## ordered CaHg0.5Zn0.5Te2 [R3m]
vdW-DF2 results
remark: doubtful: the gap is so narrow that the bands may be inverted
effective mass of electrons: 0.06 m0

## ordered Mg0.25Hg0.25Zn0.5S [R3m]
HSE06 results
a-axis lattice constant: 3.958 Å
lattice constant c: 39.04 Å
calculated density: 4.551 g cm⁻³
average nearest-neighbor distance: 2.390 Å
smallest first-neighbour distance of magnesium: 2.432 Å
longest Mg bond length in the first coordination shell: 2.451 Å

## CuSbAs2 [I-42d]
HISS results
remark: doubtful
computed E_g^dir: 0.315 eV

## ordered BaAuAgSn1.5Ge0.5 [C2]
HISS+SOC results
computed E_gap: 0.00 eV

## ZrSn2O6 [P-31m]
DD-RSH-CAM results
computed E_gap: 6.31 eV

## Fe2PtPd [P4/mmm], (001) in-plane biaxial strain of +1.6%
HISS results
remark: doubtful: it relaxed to a cell whose proportions differ from the given one's by over 8%
magnetic moment per atom: 1.88 μB/atom

## ZnS [P3m1], (0001) in-plane biaxial strain of +2.4%
HSE06 results
computed E_g^dir: 3.166 eV
experiment: unstrained ZnS (zinc blende, F-43m): band gap = 3.7 eV

## Sc2PdPtZn [Cm]
PBEsol results
electronic density of states near the Fermi level (within about 0.4 eV): 0.649 states/eV per atom
ω_max(Γ) of the simulation cell: 268.8 cm-1
mixing enthalpy with respect to Immm Sc2Pd2Zn and Immm Sc2Pt2Zn: -7.087 meV/atom